{"compound": "LiTiN3", "space_group": "R-3m", "system": "element: N", "method": "r2SCAN, with a core hole", "average N 1s binding energy (core-hole method) [eV]": 397.43, "ΔEB of N 1s (max − min over sites) [eV]": 7.68}